DFT results

When Heusler LaAu₂In [Fm-3m, No. 225] is calculated with DFT-LDA, the DOS within ~0.2 eV of EF is 0.496 states/eV per atom and the average vF is 7.422 10⁵ m/s.
When W3MoO12 [Pmm2] (+0.75% biaxial strain in the (001) plane) is calculated with PET-MAD-S 1.6 (machine-learned potential), the E(ε) − E(0) is 1.834 meV atom⁻¹ and the average in-plane normal stress (+ tensile, − compressive) is 2.795 GPa.
We ran DFT (PBE) on Hf₂CO [R-3m, No. 166] and found that its formation energy per atom is -1.84 eV/atom.
When Mn2Co21B6 [Fm-3m] is calculated with DFT (PBE), the V/N is 9.7 Å3/atom.
When actinium dihydride (AcH₂) [Fm-3m, No. 225] (-0.75% uniaxial strain parallel to [111]) is calculated with r2SCAN meta-GGA (remark: without LO-TO splitting), the top zone-centre optical mode is 950 1/cm.
When W₂S₃Se [P3m1, No. 156] (ε_biax = +0.5% in the (0001) plane) is calculated with GFN1-xTB (tight binding), the calculated VBM–CBM gap is 1.45 eV.
When Be₂GaN₂Cl [P-6m2, No. 187] (constrained to the Be₂LuN₂Cl lattice) is calculated with MS2, the conduction-band effective mass is 0.26 m0.
When Sc₂InAlN₄ [C2/m, No. 12] (strained +1.5% in shear between [100] and [010]) is calculated with vdW-DF-cx, the calculated VBM–CBM gap is 1.56 eV.
When lithium aluminum ditelluride (LiAlTe₂) [Amm2, No. 38] is calculated with PBE+D3(BJ) (remark: doubtful), the DOS within ~0.2 eV of EF is 0.311 states/eV per atom.
We ran DFT (PBEsol) on In₃As₂Sb [Imm2, No. 44] and found that its a-axis lattice constant is 4.412 Å, its unit cell dimension b is 13.23 Å, its length of lattice vector c is 6.225 Å, its crystallographic density Dx is 5.632 g/cm3 and its average nearest-neighbor distance ⟨dNN⟩ is 2.665 Å.
We ran r2SCAN meta-GGA on Ta₂Nb₃MoC₆ [P3m1, No. 156] (biaxially strained by -3% in the (11-20) plane, cell otherwise fixed) and found that its calculated VBM–CBM gap is 0.00 eV.
We ran PET-OMAD-S (machine-learned potential) on InGa₂P₃ [P3m1, No. 156] (remark: without LO-TO splitting) and found that its top zone-centre optical mode is 360 1/cm.
We ran EAM (force field) on TiNiCu [I4mm] (+2% uniaxial strain along [110]) (remark: doubtful: it relaxed to a cell whose proportions differ from the given one's by over 8%) and found that its V/N is 13.6 Å3/atom.
We ran PET-OMAD-S (machine-learned potential) on hafnium monocarbide (HfC) [P6₃mc, No. 186] (initial space group P63mc, form 2) and found that its V/N is 15.5 Å3/atom.
When SnSi₃O₈ [P3, No. 143] (constrained to the GeSi₃O₈ lattice) is calculated with revPBE, the conduction-band effective mass is 0.73 m0.
We ran DFT (PBE) on Ga₄AlAs₅ [I-4, No. 82] (remark: doubtful: it includes the strain energy of another functional's geometry) and found that its formation energy per atom is -0.37 eV/atom.